{"formula": "amorphous mixed oxide of indium, gallium and zinc in the atomic proportions 5:1:6", "case": "O atom (bonded to 1 In and 3 Zn; 2.79 Å from the defect) at an O vacancy holding two H (charge 0; as two H on metals; the missing O was bonded to 1 In, 1 Ga and 1 Zn; nearest metals Zn at 1.9 Å, Ga at 1.9 Å, In at 2.3 Å, Zn at 3.4 Å and Zn at 3.5 Å)", "xc": "HSE06 on r²SCAN geometries", "remark": "such values missed their lab check; a learned potential made the glass", "¹⁷O C_Q [MHz]": 2.05}
{"formula": "amorphous InGaZnO4", "case": "O atom (bonded to 1 In, 1 Ga and 1 Zn; 3.72 Å from the defect) at interstitial H (charge -1; as H on metal; nearest metals Zn at 1.6 Å, Ga at 1.7 Å, Zn at 3.0 Å, Zn at 3.2 Å and Ga at 3.3 Å)", "xc": "r²SCAN", "remark": "such values missed their lab check; a learned potential made the glass; usually not the lowest form at this charge", "¹⁷O C_Q [MHz]": 5.04, "asymmetry ηQ of the quadrupole coupling tensor": 0.82}